[r2SCAN+rVV10] wurtzite Al0.67Sc0.33N with Ti on 12.5% of the cation sites and compensating vacancies on 4.17% of the cation sites, stress-free, one quasi-random Al24Sc16Ti6N48 cell, single domain (remark: not checked against measurements): piezoelectric constant e33 = 3.58 C/m², piezoelectric constant e31 = -0.66 C/m², piezoelectric constant e15 = -0.10 C/m², piezoelectric constant e31,f of a clamped film = -4.06 C/m²
[LDA] wurtzite GaN doped with 25% Dy on the cation sites, stress-free, Ga36Dy12N48 SQS supercell, one configuration, monodomain (remark: not checked against measurements): piezoelectric constant e33 = 1.61 C/m², piezoelectric constant e31 = -0.64 C/m², piezoelectric constant e15 = -0.34 C/m², piezoelectric constant e31,f of a clamped film = -1.40 C/m²